[r2SCAN meta-GGA] monoclinic Ti₁₆Sc₉N₃₀ (space group C2/m): net magnetic moment μ = 0.00 Bohr magnetons per atom
[r2SCAN meta-GGA] triclinic Sr₃O₆S (space group P1̄): net magnetic moment μ = 0.00 Bohr magnetons per atom